When the gas-phase dissociation CH2NHMe⁺ → CH3NHCH + H⁺ (parent molecule: methylaminomethyl radical) is calculated with ωB97M-V//ωB97X-D3(BJ) (remark: not checked against measurements), the reaction energy for dissociation at 0 K is 10.60 eV.

When the dissociation of Ir(SiH3)(CO)3⁺ into Ir(SiH3)(CO)2 and CO⁺ in the gas phase is calculated with ωB97M-V//ωB97X-D3(BJ) (remark: not checked against measurements), the reaction energy for dissociation at 0 K is 7.72 eV.

When the gas-phase I-loss channel [MoI3]⁺ → [MoI2]⁺ + I is calculated with ωB97M-V//ωB97X-D3(BJ) (remark: not checked against measurements; includes a large, rough spin-orbit shift), the reaction energy for dissociation at 0 K is 2.22 eV.

When the gas-phase dissociation WO2(NMe2)2⁺ → WO(NMe2)2⁺ + O is calculated with ωB97M-V//ωB97X-D3(BJ) (remark: not checked against measurements), the reaction energy for dissociation at 0 K is 5.26 eV.